First-principles data

Crystal & Symmetry & Method & Remark & Result \\
\hline
B1 AsY & - & DFT (PBEsol) & - & N(E) within ~0.4 eV of E_F 0.123 states/eV per atom; Voigt–Reuss–Hill shear modulus 54.21 GPa; Hill-averaged Young's modulus 133.5 GPa; elastic constant C11 200.0 GPa; elastic constant C12 24.40 GPa; elastic constant C44 38.84 GPa \\
AlInLa6N2 & Fm-3m, cubic & DFT (PBE) & - & N(E) within ~0.4 eV of E_F 0.578 states/eV per atom; Voigt–Reuss–Hill shear modulus 42.68 GPa; Hill-averaged Young's modulus 105.4 GPa; ω_max(Γ) of the simulation cell 326.3 cm-1; Voigt-Reuss-Hill Poisson ratio ν_VRH 0.235; longitudinal sound velocity v_l (polycrystalline) 4.457 km/s \\
Pt & - & rSCAN & doubtful: the average over energy may be far from the value at the Fermi level itself, and can even change the other way & N(E) within ~0.4 eV of E_F 1.468 states/eV per atom \\
YPb3S4 & Pm-3m & DFT-LDA & doubtful & N(E) within ~0.4 eV of E_F 0.385 states/eV per atom \\
rock-salt NbC & Fm-3m & DFT (PBEsol) & - & N(E) within ~0.4 eV of E_F 0.354 states/eV per atom; ω_max(Γ) of the simulation cell 591.8 cm-1 \\